Crystal & Symmetry & System & Functional & Remark & Result \\
\hline
W_Mo defect 1.2 Å beneath the Si-terminated hexagonal MoSi$_{2}$(10$\bar{1}$1) surface & - & - & rev-vdW-DF2 & this method missed its lab check on pure metals & E$_{sub}$ (W replacing Mo, solid W and Mo as references) 0.47 eV; ΔE$_{seg}$ (this site minus the equivalent site at 4.6 Å depth) -0.02 eV \\
bare Mo(110) versus amorphous SiO2 with 4.1 Si-CH3 per nm² & - & initial uptake of MoCl5 after the inhibitor (dimethylamino)trimethylsilane (100 Pa; a layer with a one-molecule gap in each cell wherever it stays), precursor at 10 Pa & transition-state theory on r2SCAN+rVV10 (no better than guessing on published processes) & this method missed its lab check on sticking probabilities; first steps on ideal surfaces, not a film's selectivity; one patch of a glass that a learned potential made; the limits are for a further step that takes 1 s or no time; the slab may have a lower form; this approach missed its lab check on selectivity; uptake on Mo(110) may be too high & lower limit of log10 of the uptake rate on Mo(110) over that on methylated SiO2 (250 °C) 18.3; lower limit of log10 of the uptake rate on Mo(110) over that on methylated SiO2 (400 °C) 15.4; lower limit of log10 of the uptake rate on Mo(110) over that on methylated SiO2 (550 °C) 13.5; upper limit of log10 of the uptake rate on Mo(110) over that on methylated SiO2 (250 °C) 21.9; upper limit of log10 of the uptake rate on Mo(110) over that on methylated SiO2 (400 °C) 18.2; upper limit of log10 of the uptake rate on Mo(110) over that on methylated SiO2 (550 °C) 15.8 \\
gaseous ReH2 & - & name: rhenium dihydride & ωB97X-D3(BJ) & a ground state's spin is unsure & mode 1 harmonic frequency (3 modes sorted low to high) 513 cm-1; mode 2 harmonic frequency (3 modes sorted low to high) 1690 cm-1; mode 3 harmonic frequency (3 modes sorted low to high) 1887 cm-1 \\
a-InGaZnO (In:Ga:Zn = 1:3:6) & - & In atom (neighbours O at 2.08, 2.10, 2.19, 2.23, 2.25 and 2.30 Å; nearest metal Ga at 3.02 Å; 5.0 Å from the defect) at an O vacancy (charge +1; the missing O was bonded to 1 Ga and 2 Zn; nearest metals Zn at 1.7 Å, Ga at 1.7 Å, Zn at 2.3 Å, Zn at 2.6 Å and Ga at 3.3 Å) & r2SCAN & not checked against measurements; a learned potential made the glass; this method's Ga and In couplings were 30 to 70% too small in two measured radicals; the isotropic part lacks core polarization; this form is never the stable one in HSE06 & isotropic hyperfine parameter a for In-115 26.1 MHz; A$_{min}$(¹¹⁵In) (hyperfine principal value of smallest magnitude) 24.8 MHz; middle eigenvalue of the In-115 hyperfine matrix (ordered by magnitude) 25.1 MHz; ¹¹⁵In hyperfine coupling tensor principal component (largest in magnitude) 28.4 MHz \\
Ti-doped polar orthorhombic HfO$_{2}$ (Pca2₁) with Ti on 12.5% of cation sites & - & (111) film at 0% biaxial strain, one quasi-random Hf28Ti4O64 cell, single domain, axis 1 the long one and 3 along the polarization as counted from fluorite & LDA & not checked against measurements & second-order elastic constant C11 402 GPa; second-order elastic constant C22 411 GPa; second-order elastic constant C33 396 GPa; second-order elastic constant C23 135 GPa; second-order elastic constant C13 119 GPa; second-order elastic constant C12 158 GPa \\
gaseous Ta(NMe2)5 & - & name: pentakis(dimethylamido)tantalum (PDMAT) & binary-encounter-Bethe (BEB) theory on Hartree-Fock orbitals with an ωB97M-V threshold & not checked against measurements; Hartree-Fock's electronic state may differ from DFT's & total EI cross section (50 eV) 40.5 Å²; total EI cross section (70 eV) 43.3 Å²; total EI cross section (100 eV) 42.4 Å²; total EI cross section (200 eV) 33.9 Å²; total EI cross section (500 eV) 20.0 Å²; total EI cross section (1000 eV) 12.1 Å² \\
gaseous Sc(MeCp)2 & - & name: bis(methylcyclopentadienyl)scandium & ωB97X-D3(BJ) & - & zero-point energy E$_{ZP}$ 6.076 eV \\
single gas-phase pair of neutral Li and Ir atoms & - & lowest electronic state found, the interaction energy over the bare nuclei's repulsion & scalar-relativistic r2SCAN & not checked against measurements; lacks spin-orbit coupling, which matters here & screening function χ at an internuclear separation of 1.3 Å 0.00232; screening function χ at an internuclear separation of 1.4 Å 0.00139; screening function χ at an internuclear separation of 1.5 Å 0.000708; screening function χ at an internuclear separation of 1.6 Å 0.000163; screening function χ at an internuclear separation of 1.8 Å -0.000729; screening function χ at an internuclear separation of 2 Å -0.00133 \\
gas-phase reaction Ir(MeCp)(cod) → Ir(cod) + MeCp & - & cod: 1,5-cyclooctadiene & a collision-limit estimate on ωB97M-V//PBE0-D3(BJ) & not checked against measurements & maximum possible log10 k∞ at 200 °C, k∞ in s⁻¹ -31.5; maximum possible log10 k∞ at 300 °C, k∞ in s⁻¹ -22.3; maximum possible log10 k∞ at 400 °C, k∞ in s⁻¹ -15.8 \\
NiI on Ni/Si-terminated NiSi(111) & - & - & optB88-vdW//rev-vdW-DF2 & the same calculation in rev-vdW-DF2 missed its lab check & ΔE$_{f}$ (vs. Ni(s), HI(g), H$_{2}$(g)) -2.28 eV \\
dissociation of adsorbed NH$_{3}$ into adsorbed NH$_{2}$ and H on NH-precovered Rh(111) (6.0 NH per nm²) & - & 1.01 nm² cell & harmonic transition-state theory on RPBE//rev-vdW-DF2 & - & log10 of the forward rate constant in s⁻¹ at 200 °C 1.2; log10 of the forward rate constant in s⁻¹ at 300 °C 3.2; log10 of the forward rate constant in s⁻¹ at 400 °C 4.6; log₁₀(k_−1/s⁻¹), reverse step, per site with θ = 1 for each reacting adsorbate, T = 300 °C 6.2; log10(reaction probability per collision from the gas) at 300 °C, site blocking by the layer ignored -12.6 \\
tetragonal P42/nmc Hf$_{0.5}$Zr$_{0.5}$O$_{2}$ with Y and Ta substituting 6.25% and 6.25% of the cations, respectively & - & clamped to the polar phase's (001) plane at -2% biaxial strain, in its own lowest orientation, one quasi-random Hf14Zr14Y2Ta2O64 cell & r2SCAN+rVV10 & not checked against measurements & ⟨ε$_{∞}$⟩ 4.92 \\
α-quartz silicon dioxide & P3$_{2}$21, trigonal & interstitial Li atom (Li$_\text{i}$), with the pure elements as reservoirs & HSE06 & a lower state may be missing; not checked against measurements & formation energy with the Fermi level at midgap -1.74 eV; ground-state defect charge for E$_{F}$ − E$_{V}$ = E$_{g}$/2 1 e; E$_{f}$(q = +1, E$_{F}$ = E$_{VBM}$) -5.65 eV; E$_{f}$(q = 0, E$_{F}$ = E$_{VBM}$) 1.79 eV \\
amorphous InGaZnO$_{4}$ cooled from the melt at 270 K/ps & - & H atom (neighbours In at 1.88 Å (which has 4 O), In at 2.07 Å (3 O); nearest O at 2.62 and 2.68 Å) at an O vacancy holding one H (charge -1; as H on metal; the missing O was bonded to 2 In and 1 Zn; nearest metals In at 1.9 Å, In at 2.0 Å, In at 2.6 Å, Ga at 3.2 Å and Ga at 3.3 Å) & HSE06 on r2SCAN geometries & such values missed their lab check, which had only other elements; a learned potential made the glass; metals trap two of the electrons, and in HSE06 such forms are almost never as stable as charge +1; includes a lasting rearrangement of the glass & nuclear quadrupole coupling constant C_Q of ²H 0.054 MHz; EFG asymmetry parameter η 0.20 \\
(001) SnF$_{4}$ surface & - & reaction Sn(NH3)* + 4 F* → Sn vacancy + SnF4(NH3)(g) at a top Sn atom (originally bonded to 6 F), 1.65 nm² cell & HSE06-D3(BJ)//r2SCAN+rVV10 & not checked against measurements & energy change on desorption of the etch product 4.05 eV \\
initially bare InP(110), after adsorbing 8.2 Cl per nm² & - & reaction HCl(g) → Cl(surface) + 1/2 H2(g), 1.47 nm² cell & HSE06//r2SCAN+rVV10 & r2SCAN+rVV10 missed its lab check on metals; a rebuilt layer, which a real surface needn't reach & mean reaction energy between zero coverage and this coverage -0.58 eV \\